We ran ωB97X-D3(BJ) on gaseous AsF3⁻ (doublet, anion of: arsenic trifluoride) and found that its shortest center-to-ligand As-F distance is 1.773 Å, its largest As–F separation between centre and ligand is 1.923 Å, its minimum bond angle θ(F–As–F) is 86 ° and its widest F–As–F angle is 172 °.